GeSSe3SnSr (Ama2, no. 40)
functional: G0W0@r2SCAN (with r2SCAN's spin-orbit coupling added)
calculated spin-orbit-corrected G0W0 minimum direct gap: 2.39 eV
calculated ΔE_g (direct minus fundamental, SOC-corrected G0W0): 0.13 eV